Computed values

| crystal | symmetry | case | theory | distance from zirconium to the furthest atom in its first coordination sphere [Å] | out-of-plane strain ε_⊥ for the (010) orientation [%] |
|---|---|---|---|---|---|
| TiZr2S2Se4 | C2/m | biaxial ε_∥ = +2.25%, (010) plane | rVV10 | 2.725 | -0.660 |